* Ti0.75V2.25B4 [Immm], random alloy: r2SCAN meta-GGA mixing enthalpy ΔH_mix -4.7 meV per atom, symmetric Margules parameter W -0.059 eV per shared site, density 5.28 g/cm3, deviation from Vegard's law, (V − V_Vegard)/V_Vegard -0.3 %
* Mo1.5Cr0.5B [I4/mcm], random alloy: r2SCAN meta-GGA (remark: The cell didn't keep the structure that is given, since the atoms of one kind of site moved 0.13 Å together, so its values are those of a distorted form) mixing enthalpy ΔH_mix 40.5 meV per atom, symmetric Margules parameter W 0.324 eV per shared site, density 8.71 g/cm3, deviation from Vegard's law, (V − V_Vegard)/V_Vegard 1.1 %
* Nb1.333Ti3.667Te4 [I4/m], randomly mixed alloy: r2SCAN meta-GGA mixing enthalpy ΔH_mix -6.4 meV per atom, symmetric Margules parameter W -0.059 eV per shared site, density 6.51 g/cm3, deviation from Vegard's law, (V − V_Vegard)/V_Vegard -1.7 %
* Bi0.733Sb1.267Te3 [R-3m], random alloy: r2SCAN+rVV10 mixing enthalpy ΔH_mix 1.4 meV per atom, symmetric Margules parameter W 0.015 eV per shared site, density 6.81 g/cm3, deviation from Vegard's law, (V − V_Vegard)/V_Vegard 0.0 %
* Sr0.631Ba0.369O [Fm-3m], randomly mixed alloy: r2SCAN meta-GGA mixing enthalpy ΔH_mix 25.0 meV per atom, symmetric Margules parameter W 0.214 eV per shared site, density 5.42 g/cm3, deviation from Vegard's law, (V − V_Vegard)/V_Vegard 0.3 %
* Bi1.5V0.5Te3 [R-3m], random alloy: r2SCAN+rVV10 mixing enthalpy ΔH_mix 16.4 meV per atom, symmetric Margules parameter W 0.219 eV per shared site, spin magnetisation per atom 0.20 Bohr magnetons per atom, density 7.33 g/cm3, deviation from Vegard's law, (V − V_Vegard)/V_Vegard 0.8 %
* Mo0.25In0.75P [F-43m], randomly mixed alloy: r2SCAN+rVV10 mixing enthalpy ΔH_mix 92.6 meV per atom, symmetric Margules parameter W 0.988 eV per shared site, density 4.83 g/cm3, deviation from Vegard's law, (V − V_Vegard)/V_Vegard 0.9 %
* SrGe0.5Si0.5O3 [C2/c], randomly mixed alloy: r2SCAN meta-GGA mixing enthalpy ΔH_mix 2.9 meV per atom, symmetric Margules parameter W 0.059 eV per shared site, density 4.00 g/cm3, deviation from Vegard's law, (V − V_Vegard)/V_Vegard 0.0 %